Computed values

* coherently strained Si0.5Ge0.5 on (001) silicon, Ge atom (bonded to 4 Si at 2.38 to 2.40 Å; 2.6 Å from the defect's centre; 7.7 Å into the Si0.5Ge0.5 from the other interface) at interstitial H (charge -1; 7.5 Å into the Si0.5Ge0.5 from the interface) in a stack: PBEsol ΔSCF on HSE06 geometries (remark: atoms' shifts narrowly missed their lab check; one small model of the interface) Ge 2p CLS vs. the mean BE in the defect-free Si0.5Ge0.5 interior -0.28 eV, Ge 2p initial-state shift with respect to the average binding energy in the interior of the Si0.5Ge0.5 without the defect -0.30 eV, total Ge 2p BE shift minus its initial-state part (ref. mean line inside defect-free Si0.5Ge0.5) 0.02 eV
* (001)Ge/GeO2 structure, Ge atom (bonded to 1 H at 1.66 Å and 4 Ge at 2.43 to 2.78 Å; bonded to the added H; 6.8 Å into the Ge from the interface) at interstitial H (charge -1; 7.8 Å into the Ge from the interface) in a stack: PBEsol ΔSCF on HSE06 geometries (remark: atoms' shifts narrowly missed their lab check; one small model of the interface) Ge 2p binding energy shift with respect to the same atom without the defect -0.44 eV, contribution of initial-state effects to the germanium 2p XPS shift compared with the same atom without the defect -0.48 eV, Ge 2p chemical shift due to final-state effects, relative to the same atom in the defect-free system 0.04 eV
* SiO2 on relaxed Si0.25Ge0.75(001), Ge atom (bonded to 1 F at 1.75 Å, 1 Si at 2.45 Å and 2 Ge at 2.47 to 2.50 Å; bonded to the added F; 0.5 Å into the Si0.25Ge0.75 from the interface) at a Ge dangling bond (backed by two Ge and one Si) with added F (charge 0; 0.2 Å into the amorphous SiO2 from the interface) in a stack: PBEsol ΔSCF on HSE06 geometries (remark: atoms' shifts narrowly missed their lab check; one small model of the interface; the alloy is an ordered stand-in) Ge 2p binding energy shift with respect to the same atom without the defect 0.56 eV, contribution of initial-state effects to the germanium 2p XPS shift compared with the same atom without the defect 0.38 eV, Ge 2p chemical shift due to final-state effects, relative to the same atom in the defect-free system 0.18 eV
* cubic Y2O3 in Ia-3, cubic, H_i-Ge_Y pair, charge 0, on the Y site with 6 O at 2.28 Å, atom: Ge with 3 O at 1.89 to 2.00 Å, part of the defect: HSE06 ΔSCF on r²SCAN geometries (remark: such values missed their lab check) Ge 2p core-level binding energy shift relative to substitutional Ge on the Y site in charge state +1 -1.45 eV